DFT results

With PET-OMAD-S (machine-learned potential), we obtain for the (1 1 0) surface of tetragonal CaZrIr2 (P4/mmm, No. 123) (6.8 Å thick) an E_surf of 1.6 J/m².
With hybrid DFT (HSE06), we obtain for a substitutional P impurity at the C site (PC) (next to 1 Si, 2 Ti and 1 W) in monoclinic WTi2SiC4 (Pm, No. 6) (on 1 of 16 sublattice sites) a substitution energy of 0.0 eV.
Calculations on a neutral Ge-on-Si antisite (site 1 of 3) in GeSi5 (P2/c) (48-atom cell, Ge-rich) with BEEF-vdW (remark: doubtful: it includes the strain energy of another functional's geometry) yield a defect formation enthalpy ΔH_f of 0.1 eV.
Calculations on a (100)-oriented film of W3Al8 (film thickness ca. 13 Å, Miller indices {320} in the underlying tetragonal lattice, Cu substitution at the outermost Al positions) with hybrid DFT (HSE06) yield a WF of 4.3 eV.
With mBEEF, we obtain for chalcopyrite cadmium silicon diarsenide a heat of formation of -0.2 eV atom⁻¹. When it is measured, the formation enthalpy is -74.5 kJ/mol.
With r2SCANh, we obtain for tetragonal LiCuAl2Se4 (I-42m, No. 121) a calculated bandgap energy of 2.6 eV.
Calculations on a substitutional Ni impurity at the Pt site (NiPt) in rhombohedral Pt6Ga8Ge (R-3, No. 148) (on 1 of 12 sublattice sites) with DFT (LDA) (remark: doubtful: it includes the strain energy of another functional's geometry) yield a substitution energy of 0.5 eV.
With r2SCAN+SOC, we obtain for tetragonal La3Pd2Si2N3 (I4/mmm, No. 139) (remark: doubtful: it includes the strain energy of another functional's geometry) a heat of formation of -1.3 eV atom⁻¹.